DFT results

regular Si-Si bond site near the interface in model 2 of the SiO2/Si(001) stack, 1.9 Å into the Si from interface 1, total charge 0, reaction: Si-Si + HCl → Si-Cl + H-Si | r2SCAN (remark: one path at one site in one model; not checked against measurements) | formation energy of the initial state from the neutral site and gas-phase HCl: 0.57 eV | transition-state energy relative to the isolated neutral site and gas-phase HCl: 1.37 eV | energy of the reaction-path end point relative to the neutral site and HCl at infinite separation: 0.01 eV